{"formula": "additional N atom in a-Ru70Ta30", "case": "average over simulation cells, zero-point energy not included", "xc": "PBEsol on rescaled r2SCAN geometries", "remark": "not checked against measurements; the glass itself settled at a site, which makes this unsure; a most stable site has a host atom moved to another place, and a lower one may have been missed; for H in metallic glasses such barriers are mostly above the measured ones; a learned potential made the glass", "diffusion activation energy [eV]": 1.54}
{"formula": "an extra S atom in amorphous Ti35Al15N50", "case": "mean over cells, without zero-point energy", "xc": "RPBE on rescaled r2SCAN geometries", "remark": "not checked against measurements; a site's energy may be too low, if the glass itself settled; the glass itself settled at a saddle, which makes this unsure; a most stable site has a host atom moved to another place, and a lower one may have been missed; an unconverged hop may be higher; the glass itself settled at a site, which makes this unsure; one hop may have a higher saddle; for H in metallic glasses such barriers are mostly above the measured ones; a learned potential made the glass", "diffusion activation energy [eV]": 4.16}
{"formula": "an extra Cl atom in amorphous Mo2C", "case": "in one cell, at the highest saddle of the easiest endless path, with nearby atoms Mo 2.34, Mo 2.39, Mo 2.39, Mo 2.53, C 2.64, Mo 2.87 Å away, without zero-point energy", "xc": "RPBE on rescaled r2SCAN geometries", "remark": "not checked against measurements; the glass itself settled at a site, which makes this unsure; a site's energy may be too low, if the glass itself settled; a most stable site has a host atom moved to another place, and a lower one may have been missed; an unconverged hop may be higher; for H in metallic glasses such barriers are mostly above the measured ones; a learned potential made the glass", "diffusion activation energy [eV]": 2.85}
{"formula": "additional F atom in a-W36Si14N50", "case": "average over simulation cells, zero-point energy not included", "xc": "RPBE on rescaled r2SCAN geometries", "remark": "not checked against measurements; the glass itself settled at a site, which makes this unsure; a most stable site has a host atom moved to another place, and a lower one may have been missed; a cell of the glass isn't fully settled; the settled glass's own saddles weren't calculated, which makes the barrier unsure; an unconverged hop may be higher; for H in metallic glasses such barriers are mostly above the measured ones; a learned potential made the glass", "diffusion activation energy [eV]": 3.47}
{"formula": "additional S atom in a-Ti35Si22N43", "case": "one supercell, saddle-point configuration of the least-barrier path connecting periodic images, distances to N 1.95 Å and to Ti 2.35, 2.46, 2.48, 2.50, 2.93 Å, classical (no ZPE)", "xc": "PBEsol on rescaled r2SCAN geometries", "remark": "not checked against measurements; the glass itself settled at a site, which makes this unsure; the glass itself settled at a saddle, which makes this unsure; a most stable site has a host atom moved to another place, and a lower one may have been missed; for H in metallic glasses such barriers are mostly above the measured ones; a learned potential made the glass", "diffusion activation energy [eV]": 2.55}
{"formula": "additional O atom in a-Ti38B25N37", "case": "average over simulation cells, zero-point energy not included", "xc": "DFT-r2SCAN", "remark": "not checked against measurements; a cell of the glass isn't fully settled; the settled glass's own saddles weren't calculated, which makes the barrier unsure; a most stable site has a host atom moved to another place, and a lower one may have been missed; a site's energy may be too low, if the glass itself settled; for H in metallic glasses such barriers are mostly above the measured ones; a learned potential made the glass", "diffusion activation energy [eV]": 3.36}
{"formula": "additional B atom in a-WN", "case": "one supercell, saddle-point configuration of the least-barrier path connecting periodic images, distances to N 1.43 Å and to W 2.11, 2.43, 2.55, 2.59, 2.69 Å, classical (no ZPE)", "xc": "PBEsol on rescaled r2SCAN geometries", "remark": "not checked against measurements; a most stable site has a host atom moved to another place, and a lower one may have been missed; one hop may have a higher saddle; an unconverged hop may be higher; for H in metallic glasses such barriers are mostly above the measured ones; a learned potential made the glass", "diffusion activation energy [eV]": 3.32}
{"formula": "additional S atom in a-Ti42Si8N50", "case": "in one cell, at the highest saddle of the easiest endless path, with nearby atoms Ti 2.36, Ti 2.54, N 2.55, Ti 2.56, N 2.64, Ti 2.67, Ti 2.74, Ti 2.98 Å away, without zero-point energy", "xc": "DFT-r2SCAN", "remark": "not checked against measurements; the glass itself settled at a site, which makes this unsure; a most stable site has a host atom moved to another place, and a lower one may have been missed; for H in metallic glasses such barriers are mostly above the measured ones; a learned potential made the glass", "diffusion activation energy [eV]": 4.90}
{"formula": "an extra C atom in amorphous Ti47N33O20", "case": "in one cell, at the highest saddle of the easiest endless path, with nearby atoms N 1.89, Ti 2.02, N 2.04, Ti 2.08, Ti 2.16, Ti 2.22, Ti 2.58 Å away, without zero-point energy", "xc": "DFT-r2SCAN", "remark": "not checked against measurements; a site's energy may be too low, if the glass itself settled; a most stable site has a host atom moved to another place, and a lower one may have been missed; an unconverged hop may be higher; for H in metallic glasses such barriers are mostly above the measured ones; a learned potential made the glass", "diffusion activation energy [eV]": 5.04}
{"formula": "additional C atom in a-Ti42C17N41", "case": "in one cell, at the highest saddle of the easiest endless path, with nearby atoms N 2.03, Ti 2.05, Ti 2.08, Ti 2.10, Ti 2.21, N 2.27, Ti 2.30 Å away, without zero-point energy", "xc": "RPBE on rescaled r2SCAN geometries", "remark": "not checked against measurements; the glass itself settled at a site, which makes this unsure; a most stable site has a host atom moved to another place, and a lower one may have been missed; an unconverged hop may be higher; exchange with the host's own atoms wasn't searched, and may be easier; for H in metallic glasses such barriers are mostly above the measured ones; a learned potential made the glass", "diffusion activation energy [eV]": 3.16}
{"formula": "additional F atom in a-Ta75Si25", "case": "average over simulation cells, zero-point energy not included", "xc": "PBEsol on rescaled r2SCAN geometries", "remark": "not checked against measurements; a most stable site has a host atom moved to another place, and a lower one may have been missed; for H in metallic glasses such barriers are mostly above the measured ones; a learned potential made the glass", "diffusion activation energy [eV]": 1.53}
{"formula": "an extra Br atom in amorphous TiSi", "case": "in one cell, at the highest saddle of the easiest endless path, with nearby atoms Ti 2.40, Ti 2.42, Ti 2.47, Ti 2.68, Ti 3.00 Å away, without zero-point energy", "xc": "PBEsol on rescaled r2SCAN geometries", "remark": "not checked against measurements; a site's energy may be too low, if the glass itself settled; a saddle's energy may be too low, if the glass itself settled; a most stable site has a host atom moved to another place, and a lower one may have been missed; for H in metallic glasses such barriers are mostly above the measured ones; a learned potential made the glass", "diffusion activation energy [eV]": 3.34}